Computed values

We ran HISS on AlTaTiC (space group P-6m2, #187) and found that its D(E) averaged from about 0.4 eV below to about 0.4 eV above EF is 0.235 states/eV per atom.
We ran r2SCAN+SOC on Lu substituting for Th in ThFeH6 (space group R-3m) (1 in 4) and found that its net spin magnetization integrated over the cell is 0.996 Bohr magnetons, its largest on-site spin moment is 0.425 Bohr magnetons and its largest orbital moment magnitude on any atom is 0.004 Bohr magnetons.
When substitutional In on the Pb site in rhombohedral PbCs4Br6 (1 in every 4 substituted) is calculated with r²SCAN, the net spin magnetization integrated over the cell is 1 Bohr magnetons and the largest on-site spin moment is 0.392 Bohr magnetons.
When HgCu2GeSe2Te2 (space group Fmm2, #42) is calculated with r²SCAN, the lattice constant a is 8.477 angstrom, the cell length b is 8.515 angstrom, the lattice parameter c is 11.49 angstrom, the density is 6.514 g cm⁻³, the average nearest-neighbour interatomic distance is 2.505 angstrom and the closest atom–atom distance is 2.434 angstrom.
We ran HSE06 on Mn substituting for Li in LiH2AsOF6 (space group Imma) (1 in 4) (remark: doubtful: two programs disagree under PBEsol) and found that its ΔE_sub is 2.12 eV.
We ran PBEsol on ZnAg4Sc5 (101) (space group P4/mmm, #123) (9.9 Å slab) and found that its specific surface energy is 1.59 J/m^2.
We ran r²SCAN on Cu2NiRh (space group I-4m2, #119) and found that its D(E) averaged from about 0.2 eV below to about 0.2 eV above EF is 0.736 states/eV per atom, its average Fermi velocity is 2.739 10⁵ m/s, its degree of spin polarisation around EF is -44.26 %, its G_Hill is 69.89 GPa, its Young's modulus (Voigt–Reuss–Hill average) is 187.6 GPa and its stiffness matrix element C11 is 248.6 GPa.
We ran SevenNet-l3i5+D3(BJ) (machine-learned potential) on Cs2NaLaBr4Cl2 (space group I4/mmm) (remark: doubtful: the cell and its end members may not have kept one structure) and found that its alloy formation enthalpy from the I4/mmm parent compounds Cs2NaLaCl6 and Cs2NaLaBr6 is 1.011 meV per atom.
We ran PBEsol on Ba2SrS3 (space group Immm) and found that its compression modulus is 48 GPa.
We ran HSE12s+SOC on a thin film exposing the (101) face of Ag2RhMg3 (≈9-Å-thick layer, indices in the ordered crystal's lattice basis) and found that its work function Φ is 3.79 eV.
When Ni substituting for Cu in LaScCu4 (space group Cmmm) (1 in 16) is calculated with HSE06, the ΔE_sub is -0.25 eV.
When substitutional Hf on the Mo site (8-fold site) in Cr7Mo6 (space group R-3m, #166) (1 in every 24 substituted) is calculated with HSE06, the D(E) averaged from about 0.4 eV below to about 0.4 eV above EF is 0.695 states/eV per atom.